First-principles data

r2SCAN+U gives Ca3CuFe12Ti16O48 (Cm, No. 8) a density ρ of 4.75 g/cm^3 and a decomposition energy (negative if stable) of 55 meV/atom.